{"compound": "gaseous TiCl2(NEt2)", "system": "name: dichloro(diethylamido)titanium", "method": "G0W0@ωB97X-D3(BJ)//ωB97X-D3(BJ)", "remark": "not checked against measurements", "EB of occupied level 19 (numbered from the HOMO, degenerate levels grouped) [eV]": 24.0, "EB of occupied level 20 (numbered from the HOMO, degenerate levels grouped) [eV]": 24.8, "EB of occupied level 21 (numbered from the HOMO, degenerate levels grouped) [eV]": 27.9}